DFT results

crystal; space group; method; theoretical bandgap with any SOC correction, minus the depth of the hole polaron level [eV]
Ge2BrF3; No. 19; derived from HSE06, and from the study of self-trapping (r2SCAN+rVV10, with the carrier's self-interaction removed), with any spin-orbit correction; 2.06